DFT results

We ran r2SCAN+rVV10 on an In atom (in CH3In; bonded to C, and to 2 Si of the surface) of reacted InMe3 (split into CH3In (on Si) and 2 × CH3 (on Si)) on Si(100)-(2×1), with one H on each dimer atom (coverage 0.85 per nm²) (remark: other products may be lower) and found that its bond length In-C is 2.16 Å, its bond length In-Si (to the surface) is 2.56 Å and its height above the adsorbate-free surface's top heavy atom is 0.3 Å. We ran r2SCAN+rVV10 on an In atom (in CH3In; bonded to C, and to 2 Ge of the surface) of reacted InMe3 (split into CH3In (on Ge) and 2 × CH3 (on Si)) on H/Si0.5Ge0.5(100)-(2×1) with two H per dimer, one on each atom (surface concentration Γ = 0.82 nm⁻²) (remark: one random arrangement of the alloy; other products may be lower) and found that its bond length In-C is 2.18 Å, its bond length In-Ge (to the surface) is 2.73 Å and its height above the adsorbate-free surface's top heavy atom is 1.5 Å.